Calculated properties

amorphous 5:1:6 indium-gallium-zinc oxide, O atom (bonded to 2 In and 2 Zn; 2.74 Å from the defect) at an O vacancy (charge +2; the missing O was bonded to 2 In and 2 Zn; nearest metals Zn at 2.3 Å, In at 2.4 Å, Zn at 2.5 Å, In at 2.6 Å and Zn at 3.0 Å) / DFT-r2SCAN (remark: not checked against measurements; a learned potential made the glass; without the cell's charged background, about 0.2 eV higher per unit of positive charge; with the core hole its sign may differ) / ΔEB(O 1s, initial state) with respect to the pristine-film O average 0.01 eV / change in the atom's initial-state O 1s binding energy on introducing the defect 0.25 eV
reduced-density amorphous InGaZnO4 (ρ = 4.75 g cm⁻³), O atom (bonded to 3 In and 1 Ga; 3.02 Å from the defect) at interstitial H (charge +1; as a hydroxyl; nearest metals Zn at 2.5 Å, Ga at 2.6 Å, Zn at 2.6 Å, In at 2.6 Å and In at 2.8 Å) / DFT-r2SCAN (remark: not checked against measurements; a learned potential made the glass; without the cell's charged background, about 0.2 eV higher per unit of positive charge; with the core hole its sign may differ) / ΔEB(O 1s, initial state) with respect to the pristine-film O average 0.62 eV / change in the atom's initial-state O 1s binding energy on introducing the defect 0.30 eV
amorphous 4:1:1 indium-gallium-zinc oxide, O atom (bonded to 3 In; 3.93 Å from the defect) at interstitial H (charge +1; as a hydroxyl; nearest metals In at 2.7 Å, In at 2.7 Å, In at 2.8 Å, In at 3.0 Å and In at 3.1 Å) / DFT-r2SCAN (remark: not checked against measurements; a learned potential made the glass; the structure isn't a minimum in HSE06; includes a lasting rearrangement of the glass; without the cell's charged background, about 0.2 eV higher per unit of positive charge; with the core hole its sign may differ) / ΔEB(O 1s, initial state) with respect to the pristine-film O average -0.42 eV / change in the atom's initial-state O 1s binding energy on introducing the defect -0.01 eV
non-crystalline In-Ga oxide of metal composition In:Ga = 3:1, O atom (bonded to 1 In and 2 Ga; 2.98 Å from the defect) at an O vacancy (charge +2; the missing O was bonded to 1 In and 2 Ga; nearest metals Ga at 2.0 Å, Ga at 2.1 Å, In at 2.2 Å, Ga at 3.2 Å and In at 3.2 Å) / DFT-r2SCAN (remark: not checked against measurements; a learned potential made the glass; without the cell's charged background, about 0.2 eV higher per unit of positive charge; with the core hole its sign may differ) / ΔEB(O 1s, initial state) with respect to the pristine-film O average -0.08 eV / change in the atom's initial-state O 1s binding energy on introducing the defect 0.05 eV
amorphous 5:1:3 indium-gallium-zinc oxide, O atom (bonded to 2 In and 2 Zn; 2.63 Å from the defect) at interstitial H (charge -1; as H on metal; nearest metals Zn at 1.7 Å, In at 2.0 Å, In at 3.0 Å, Zn at 3.1 Å and In at 3.5 Å) / DFT-r2SCAN (remark: not checked against measurements; a learned potential made the glass; usually not the lowest form at this charge; without the cell's charged background, about 0.2 eV higher per unit of positive charge; with the core hole its sign may differ) / ΔEB(O 1s, initial state) with respect to the pristine-film O average -0.43 eV / change in the atom's initial-state O 1s binding energy on introducing the defect -0.11 eV
amorphous 1:3:2 indium-gallium-zinc oxide, O atom (bonded to 2 In and 2 Zn; 3.63 Å from the defect) at interstitial H (charge +1; as a hydroxyl; nearest metals Ga at 2.4 Å, Zn at 2.6 Å, In at 2.6 Å, Ga at 2.7 Å and Zn at 2.9 Å) / DFT-r2SCAN (remark: not checked against measurements; a learned potential made the glass; without the cell's charged background, about 0.2 eV higher per unit of positive charge; with the core hole its sign may differ) / ΔEB(O 1s, initial state) with respect to the pristine-film O average 0.01 eV / change in the atom's initial-state O 1s binding energy on introducing the defect 0.25 eV
amorphous In-Ga oxide (In:Ga = 1:1), O atom (bonded to 2 In and 1 Ga; 2.98 Å from the defect) at an O vacancy holding one H (charge +1; as H on metal; the missing O was bonded to 2 In and 2 Ga; nearest metals In at 2.2 Å, Ga at 2.4 Å, Ga at 2.4 Å, In at 2.8 Å and Ga at 3.4 Å) / DFT-r2SCAN (remark: not checked against measurements; a learned potential made the glass; without the cell's charged background, about 0.2 eV higher per unit of positive charge; with the core hole its sign may differ) / ΔEB(O 1s, initial state) with respect to the pristine-film O average 0.08 eV / change in the atom's initial-state O 1s binding energy on introducing the defect -0.02 eV
non-crystalline Ga-Zn oxide of metal composition Ga:Zn = 1:1, O atom (neighbours Ga at 1.85 Å (which has 4 O), Ga at 1.88 Å (4 O), Zn at 1.94 Å (4 O)), defect-free, melt-quenched sample 1 / DFT-r2SCAN (remark: not checked against measurements; a learned potential made the glass) / ΔEB(O 1s, initial state) with respect to the pristine-film O average 0.11 eV
amorphous 3:1:1 indium-gallium-zinc oxide, O atom (bonded to 3 In and 1 Zn; 2.37 Å from the defect) at interstitial H (charge -1; as a hydroxyl; nearest metals In at 2.7 Å, In at 2.8 Å, In at 2.9 Å, Ga at 2.9 Å and Zn at 3.1 Å) / DFT-r2SCAN (remark: not checked against measurements; a learned potential made the glass; it may ionize in a larger cell; metals trap two of the electrons, and in HSE06 such forms are almost never as stable as charge +1; includes a lasting rearrangement of the glass; without the cell's charged background, about 0.2 eV higher per unit of positive charge; with the core hole its sign may differ) / ΔEB(O 1s, initial state) with respect to the pristine-film O average -0.16 eV / change in the atom's initial-state O 1s binding energy on introducing the defect -0.18 eV
amorphous 1:3:6 indium-gallium-zinc oxide, O atom (bonded to 1 In, 1 Ga and 2 Zn; 2.95 Å from the defect) at interstitial H (charge -1; as H on metal; nearest metals Ga at 1.6 Å, Zn at 2.0 Å, Zn at 2.1 Å, Zn at 3.2 Å and Zn at 3.3 Å) / DFT-r2SCAN (remark: not checked against measurements; a learned potential made the glass; usually not the lowest form at this charge; without the cell's charged background, about 0.2 eV higher per unit of positive charge; with the core hole its sign may differ) / ΔEB(O 1s, initial state) with respect to the pristine-film O average 0.22 eV / change in the atom's initial-state O 1s binding energy on introducing the defect 0.02 eV
amorphous 2:2:1 indium-gallium-zinc oxide, O atom (bonded to 1 In and 2 Ga; 3.96 Å from the defect) at interstitial H (charge -1; as H on metal; nearest metals In at 1.7 Å, In at 3.1 Å, In at 3.2 Å, Ga at 3.4 Å and Ga at 3.5 Å) / DFT-r2SCAN (remark: not checked against measurements; a learned potential made the glass; usually not the lowest form at this charge; includes a lasting rearrangement of the glass; without the cell's charged background, about 0.2 eV higher per unit of positive charge; with the core hole its sign may differ) / ΔEB(O 1s, initial state) with respect to the pristine-film O average 0.49 eV / change in the atom's initial-state O 1s binding energy on introducing the defect 0.23 eV
Ga2O3 in the amorphous phase, O atom (bonded to 3 Ga; 2.74 Å from the defect) at an O vacancy holding one H (charge +1; as H on metal; the missing O was bonded to 3 Ga; nearest metals Ga at 1.7 Å, Ga at 1.8 Å, Ga at 2.4 Å, Ga at 3.0 Å and Ga at 3.1 Å) / DFT-r2SCAN (remark: not checked against measurements; a learned potential made the glass; includes a lasting rearrangement of the glass; without the cell's charged background, about 0.2 eV higher per unit of positive charge; with the core hole its sign may differ) / ΔEB(O 1s, initial state) with respect to the pristine-film O average 0.23 eV / change in the atom's initial-state O 1s binding energy on introducing the defect 0.12 eV
non-crystalline Ga-Zn oxide of metal composition Ga:Zn = 1:5, O atom (bonded to 4 Zn; 3.03 Å from the defect) at an O vacancy (charge 0; the missing O was bonded to 2 Ga and 1 Zn; nearest metals Ga at 1.4 Å, Ga at 1.6 Å, Zn at 1.7 Å, Zn at 3.3 Å and Zn at 3.4 Å) / DFT-r2SCAN (remark: not checked against measurements; a learned potential made the glass; with the core hole its sign may differ) / ΔEB(O 1s, initial state) with respect to the pristine-film O average 0.11 eV / change in the atom's initial-state O 1s binding energy on introducing the defect 0.05 eV
non-crystalline In-Ga oxide of metal composition In:Ga = 2:1, O atom (neighbours Ga at 1.83 Å (which has 4 O), In at 2.12 Å (6 O), In at 2.18 Å (6 O)), defect-free, melt-quenched sample 1 / DFT-r2SCAN (remark: not checked against measurements; a learned potential made the glass) / ΔEB(O 1s, initial state) with respect to the pristine-film O average -0.36 eV
amorphous In-Ga-Zn oxide (In:Ga:Zn = 2:1:2), O atom (neighbours Ga at 1.82 Å (which has 5 O), Zn at 1.87 Å (4 O), Zn at 1.95 Å (5 O)), defect-free, quenched sample 2 / DFT-r2SCAN (remark: not checked against measurements; a learned potential made the glass) / ΔEB(O 1s, initial state) with respect to the pristine-film O average -0.40 eV
non-crystalline In-Zn oxide of metal composition In:Zn = 1:1, O atom (bonded to 2 In and 2 Zn; 2.90 Å from the defect) at an O vacancy holding two H (charge +2; as one H on metal and a hydroxyl; the missing O was bonded to 3 In and 1 Zn; nearest metals Zn at 1.9 Å, In at 2.2 Å, In at 2.2 Å, In at 2.7 Å and Zn at 3.3 Å) / DFT-r2SCAN (remark: not checked against measurements; a learned potential made the glass; the structure isn't a minimum in HSE06; without the cell's charged background, about 0.2 eV higher per unit of positive charge; with the core hole its sign may differ) / ΔEB(O 1s, initial state) with respect to the pristine-film O average 0.29 eV / change in the atom's initial-state O 1s binding energy on introducing the defect 0.28 eV
non-crystalline In-Ga oxide of metal composition In:Ga = 1:5, O atom (bonded to 2 In and 1 Ga; to 2 In and 2 Ga without the defect; 2.93 Å from the defect) at an O vacancy (charge 0; the missing O was bonded to 4 Ga; nearest metals Ga at 1.3 Å, Ga at 1.6 Å, Ga at 2.3 Å, Ga at 2.3 Å and Ga at 3.4 Å) / DFT-r2SCAN (remark: not checked against measurements; a learned potential made the glass; with the core hole its sign may differ) / ΔEB(O 1s, initial state) with respect to the pristine-film O average -0.30 eV / change in the atom's initial-state O 1s binding energy on introducing the defect 0.13 eV
amorphous 1:1:4 indium-gallium-zinc oxide, O atom (bonded to 4 Zn; 3.15 Å from the defect) at an O vacancy holding two H (charge +2; as one H on metal and a hydroxyl; the missing O was bonded to 1 Ga and 2 Zn; nearest metals Ga at 1.8 Å, Zn at 1.9 Å, Zn at 2.9 Å, Ga at 3.3 Å and Zn at 3.4 Å) / DFT-r2SCAN (remark: not checked against measurements; a learned potential made the glass; without the cell's charged background, about 0.2 eV higher per unit of positive charge; with the core hole its sign may differ) / ΔEB(O 1s, initial state) with respect to the pristine-film O average -0.17 eV / change in the atom's initial-state O 1s binding energy on introducing the defect 0.16 eV
amorphous In-Ga-Zn oxide (In:Ga:Zn = 2:1:1), O atom (bonded to 2 In and 1 Ga; 2.73 Å from the defect) at interstitial H (charge -1; as H on metal; nearest metals Ga at 1.6 Å, In at 2.1 Å, Ga at 2.9 Å, Ga at 3.3 Å and Ga at 3.7 Å) / DFT-r2SCAN (remark: not checked against measurements; a learned potential made the glass; usually not the lowest form at this charge; includes a lasting rearrangement of the glass; without the cell's charged background, about 0.2 eV higher per unit of positive charge; with the core hole its sign may differ) / ΔEB(O 1s, initial state) with respect to the pristine-film O average 0.27 eV / change in the atom's initial-state O 1s binding energy on introducing the defect -0.11 eV
non-crystalline In-Zn oxide of metal composition In:Zn = 2:1, O atom (bonded to 2 In and 2 Zn; 3.78 Å from the defect) at interstitial H (charge -1; as a hydroxyl; nearest metals Zn at 2.2 Å, In at 2.6 Å, Zn at 2.9 Å, In at 3.1 Å and In at 3.1 Å) / DFT-r2SCAN (remark: not checked against measurements; a learned potential made the glass; the structure isn't a minimum in HSE06; it may ionize in a larger cell; metals trap two of the electrons, and in HSE06 such forms are almost never as stable as charge +1; includes a lasting rearrangement of the glass; without the cell's charged background, about 0.2 eV higher per unit of positive charge; with the core hole its sign may differ) / ΔEB(O 1s, initial state) with respect to the pristine-film O average 0.81 eV / change in the atom's initial-state O 1s binding energy on introducing the defect 0.49 eV